Computed values

Within DFT (r2SCAN), Na4Br3I (I-42m) is found to have an enthalpy of formation of -1.72 eV per atom.